Computed values

formula, space group, system, method, result, observed
tetragonal KCuZnS2, "I-4m2, #119", -, r2SCAN+rVV10, calculated band gap 1.69 eV, -
tetragonal BaIn2Ga2, "I4/mmm, #139", -, PBEsol with the coupling to phonons, linear specific heat coefficient 2.87 mJ/(mol K²), -
B1 YAs, -, -, "phonons alone in r2SCAN, at 300 K", 300 K mean free path of conduction electrons 30.5 nm, -
rhombohedral Ba2Bi, "R-3m, #166", -, r2SCAN, net magnetization 0.31 μB/atom, -
NbC, P63/mmc, -, anisotropic Eliashberg theory in PBEsol, critical temperature within the anisotropic Migdal–Eliashberg formalism 10.5 K, "NbC (B1, Fm-3m): superconducting temperature = 11.5 K"
rhombohedral SrThN2, "R-3m, #166", -, HSE06 with spin-orbit coupling, calculated band gap 1.53 eV, -
L10 PdZn, "P4/mmm, #123", -, PBEsol, phonon contribution to the resistivity at T = 300 K along the best-conducting axis 2.54 μΩ-cm; maximum-to-minimum directional resistivity ratio 1.87; phonon-limited electrical resistivity at 77 K from the Ziman formula 0.67 μΩ-cm; phonon-limited (1/ρ)(dρ/dT) at T = 300 K 0.352 % per K; Drude transport lifetime τtr at T = 300 K 24.9 fs; PBEsol plasma energy 7.30 eV, -
trigonal K2MgRuH6, "P-3m1, #164", -, HSE06, calculated minimum direct energy gap 3.63 eV, -
hexagonal SrPdP, "P-6m2, #187", -, "r2SCAN, from the Fermi surface", average unscreened plasma frequency 4.84 eV, -
orthorhombic Cs2NaGaSb2, "Ibam, #72", -, r2SCAN, optical dielectric constant 7.28, -
tetragonal Tl5S2I, "I4/mcm, #140", -, r2SCAN, highest hole effective mass in any crystal direction 0.49 m₀; DOS effective mass md* for holes 0.96 m₀; energy separation between the highest and second-highest valence bands at the VBM k-point 0.78 eV; minimum VB1–VB2 splitting over states near the VBM 0.02 eV; average effective mass of the heavier carrier 0.47 m₀, -
hexagonal KZn(CO3)F, "P-6, #174", -, "r2SCAN, for one domain at 0 K", magnitude of d33 along [001] 0.0 pC/N, -
Rb5Sb4, C2/m, -, r2SCAN+rVV10, optical transmission window width above the lowest-energy plasmon 1.27 eV; hyperbolic bandwidth 0.23 eV; metric chroma (C*) 6; L* colour parameter 56; color coordinate a* 5; b* value -3, -
hexagonal CaAgSb, "P63mc, #186", start: r²SCAN, GW (G0W0 from r2SCAN), calculated band gap 0.78 eV, -
triclinic NiIrH6, "P-1, #2", -, r2SCAN, calculated band gap 0.00 eV, -
KAgCl2, P4/mmm, "temperature: 300, carriers: holes, doping: 19", derived from HSE06 and from r2SCAN's bands with HSE06's correction to the gap (with spin-orbit coupling), calculated Eg (with SOC) 1.53 eV, -
monoclinic TbSc4S5, "C2/m, #12", -, r2SCAN, G-modulus 56 GPa; elastic modulus 142 GPa, -
orthorhombic Rb2TiSe3, "Cmcm, #63", -, "r2SCAN, of the electrons alone", refractive index 2.338; optical birefringence 0.823, -
orthorhombic K2RuONI5, "Pnma, #62", -, r2SCAN+rVV10, enthalpy of formation -0.84 eV per atom, -
rhombohedral Th2CP, "R-3m, #166", -, PBEsol, logarithmically averaged phonon energy ħω_log 21.9 meV; London magnetic penetration depth of the defect-free crystal 61 nm; ξ0 (clean limit) 349 nm; superconducting gap variation over the Fermi surface 36 %; twice the first moment of the Eliashberg function α²F(ω) 389 meV², -
rhombohedral RbSbB6O12, "R-3c, #167", -, r2SCAN+rVV10, atomic volume 11.0 Å^3/atom, -
orthorhombic MgPH, "Ama2, #40", -, r2SCAN, calculated band gap 2.48 eV, -
HfOS, P213, -, r2SCAN+rVV10, "electron density-of-states effective mass 4.20 m₀; lightest principal electron mass 1.23 m₀; electron effective mass in the heaviest direction 1.23 m₀; energy of the next band above the CBM at the same k-point, relative to the CBM 0.10 eV; DOS effective mass md* for holes 2.45 m₀; minimum eigenvalue of the hole effective-mass tensor 1.26 m₀", -
KNa2BP2, I4/mmm, -, r2SCANh, enthalpy of formation -0.48 eV per atom, -